Simulation summary

non-crystalline In–Ga–Zn oxide with [In]:[Ga]:[Zn] = 2:1:3, Zn atom (bonded to 4 O at 1.95 to 2.02 Å), defect-free, quenched sample 1 by HSE06 on r2SCAN geometries (remark: such values missed their lab check; a learned potential made the glass) -> zinc-67 quadrupolar coupling C_Q 18.9 MHz
low-density a-InGaZnO$_{4}$ (ρ = 5.53 g/cm³), Zn atom (bonded to 4 O; 3.42 Å from the defect) at an O vacancy (charge 0; the missing O was bonded to 2 In and 1 Zn; nearest metals In at 1.6 Å, In at 1.9 Å, Zn at 3.4 Å, Zn at 3.4 Å and Zn at 3.5 Å) by LAK on r2SCAN geometries (remark: such values missed their lab check; a learned potential made the glass) -> zinc-67 quadrupolar coupling C_Q 30.0 MHz
amorphous In-Ga-Zn oxide (In:Ga:Zn = 1:1:2), Zn atom (bonded to 4 O; 1.94 Å from the defect) at an O vacancy (charge +2; the missing O was bonded to 2 Ga and 1 Zn; nearest metals Ga at 1.7 Å, Zn at 1.9 Å, Ga at 1.9 Å, Zn at 3.3 Å and In at 3.3 Å) by r2SCAN (remark: such values missed their lab check; a learned potential made the glass; the structure isn't a minimum in HSE06; includes a lasting rearrangement of the glass) -> zinc-67 quadrupolar coupling C_Q -15.6 MHz, η (EFG) 0.87
amorphous indium zinc oxide with an atomic In:Zn ratio of 1:3, Zn atom (bonded to 4 O at 1.89 to 2.03 Å), defect-free, quenched sample 4 by r2SCAN with semicore states (remark: such values missed their lab check; a learned potential made the glass) -> zinc-67 quadrupolar coupling C_Q -17.9 MHz
non-crystalline In–Ga–Zn oxide with [In]:[Ga]:[Zn] = 1:3:6, Zn atom (neighbours O at 1.82, 1.89 and 1.97 Å; nearest metal Ga at 2.81 Å; 2.3 Å from the defect) at an O vacancy (charge +2; the missing O was bonded to 4 Zn; nearest metals Zn at 2.2 Å, Zn at 2.3 Å, Zn at 2.5 Å, Zn at 2.6 Å and Zn at 2.7 Å) by r2SCAN (remark: such values missed their lab check; a learned potential made the glass) -> zinc-67 quadrupolar coupling C_Q 51.8 MHz, η (EFG) 0.60
non-crystalline In–Ga–Zn oxide with [In]:[Ga]:[Zn] = 1:2:1, Zn atom (bonded to 4 O; 3.91 Å from the defect) at interstitial H (charge -1; as H on metal; nearest metals In at 1.8 Å, In at 2.6 Å, In at 3.2 Å, In at 3.4 Å and Ga at 3.4 Å) by LAK on r2SCAN geometries (remark: such values missed their lab check; a learned potential made the glass; usually not the lowest form at this charge) -> zinc-67 quadrupolar coupling C_Q -15.4 MHz
non-crystalline In–Ga–Zn oxide with [In]:[Ga]:[Zn] = 2:2:1, Zn atom (bonded to 4 O at 1.91 to 2.07 Å), defect-free, quenched sample 8 by HSE06 on r2SCAN geometries (remark: such values missed their lab check; a learned potential made the glass) -> zinc-67 quadrupolar coupling C_Q 20.0 MHz
non-crystalline In–Ga–Zn oxide with [In]:[Ga]:[Zn] = 2:1:1, Zn atom (bonded to 4 O and 1 H; to 4 O without the defect; 1.86 Å from the defect) at interstitial H (charge -1; as H on metal; nearest metals In at 1.8 Å, Zn at 1.9 Å, Zn at 1.9 Å, Zn at 2.3 Å and Ga at 3.2 Å) by HSE06 on r2SCAN geometries (remark: such values missed their lab check; a learned potential made the glass; usually not the lowest form at this charge) -> zinc-67 quadrupolar coupling C_Q -14.7 MHz
amorphous indium zinc oxide with an atomic In:Zn ratio of 1:1, Zn atom (neighbours O at 1.97, 1.99, 2.04 and 2.11 Å; nearest metal In at 3.13 Å; 3.66 Å from the defect) at an O vacancy (charge +2; the missing O was bonded to 3 In; nearest metals In at 1.9 Å, In at 2.1 Å, In at 2.6 Å, Zn at 2.9 Å and Zn at 3.3 Å) by LAK on r2SCAN geometries (remark: such values missed their lab check; a learned potential made the glass) -> zinc-67 quadrupolar coupling C_Q 18.2 MHz, η (EFG) 0.77
non-crystalline In–Ga–Zn oxide with [In]:[Ga]:[Zn] = 10:1:1, Zn atom (with a share of the trapped electrons; neighbours O at 1.91 and 1.93 Å; nearest metal In at 2.57 Å; 4.62 Å from the defect) at interstitial H (charge -1; as a hydroxyl; nearest metals In at 2.6 Å, Ga at 2.6 Å, Ga at 2.8 Å, In at 2.8 Å and In at 3.1 Å) by HSE06 on r2SCAN geometries (remark: such values missed their lab check; a learned potential made the glass; it may ionize in a larger cell; metals trap two of the electrons, and in HSE06 such forms are almost never as stable as charge +1; includes a lasting rearrangement of the glass) -> zinc-67 quadrupolar coupling C_Q 45.1 MHz, η (EFG) 0.34
amorphous In-Zn oxide (In:Zn = 1:2), Zn atom (bonded to 4 O at 1.94 to 2.04 Å), defect-free, quenched sample 1 by r2SCAN (remark: such values missed their lab check; a learned potential made the glass) -> zinc-67 quadrupolar coupling C_Q 28.9 MHz, η (EFG) 0.54
amorphous gallium zinc oxide with an atomic Ga:Zn ratio of 1:1, Zn atom (bonded to 4 O; 3.89 Å from the defect) at an O vacancy (charge +2; the missing O was bonded to 2 Ga and 1 Zn; nearest metals Ga at 1.9 Å, Ga at 2.0 Å, Zn at 2.2 Å, Zn at 3.1 Å and Ga at 3.2 Å) by HSE06 on r2SCAN geometries (remark: such values missed their lab check; a learned potential made the glass) -> zinc-67 quadrupolar coupling C_Q 28.0 MHz